crystal, system, theory, remark, result
amorphous InGaZnO4 cooled from the melt at 3 K/ps, "O atom (bonded to 3 Ga and 1 Zn; 2.46 Å from the defect) at an O vacancy holding one H (charge -1; as H on metal; the missing O was bonded to 1 Ga and 3 Zn; nearest metals Zn at 2.0 Å, Ga at 2.0 Å, In at 2.1 Å, Zn at 2.8 Å and Ga at 2.9 Å)", DFT (r2SCAN), "not checked against measurements; a learned potential made the glass; metals trap two of the electrons, and in HSE06 such forms are almost never as stable as charge +1; without the cell's charged background, about 0.2 eV higher per unit of positive charge; with the core hole its sign may differ", "initial-state O 1s core-level binding energy shift relative to the O average in the defect-free film 0.06 eV; O 1s BE shift (initial state only, same atom, defective minus pristine) -0.50 eV"
α-cristobalite SiO2(101) with 4.9 single silanols per nm², "surface O atom (bonded to Si; accepting an H bond from N, accepting 2 H bonds from O; level with the adsorbate-free surface's top heavy atom) beside reacted HNEt2 (turned into C4H12N (with H from the slab, with no bond to the surface)), coverage 0.61 per nm²", r2SCAN+rVV10, other products may be lower, "bond distance R(O–Si) 1.58 Å; min. accepted H-bond length (H···A, donor O) 2.12 Å; hydrogen-bond distance to the H of the donor N–H group 1.45 Å"